Q: What does r²SCAN+rVV10 on rescaled PBEsol geometries give for the molybdenum impurity atom on the (111) facet of cubic Cu in Fm-3m, #225 (close-packed, square-faceted A steps separated by 12.4 Å terraces on unreconstructed vicinal (557), one Mo for every 7.6 Å of step) (remark: not checked against measurements; a single point with large forces left, so relaxing it would change the energy; relaxed with another moment than this method's; a lower electronic state may be missing)?
A: The step-edge binding energy E_b (most favourable terrace site to most favourable step site, positive for attraction to the step) is 0.20 eV, the ΔE_step per unit step length (Mo, terrace → step) is -27 meV/Å, the log10 of the step-to-terrace site occupancy ratio (most stable site of each, dilute Boltzmann estimate at 25 °C) is 3.4, the log10 of the step-to-terrace site occupancy ratio (most stable site of each, dilute Boltzmann estimate at 200 °C) is 2.1 and the log10 of the step-to-terrace site occupancy ratio (most stable site of each, dilute Boltzmann estimate at 400 °C) is 1.5.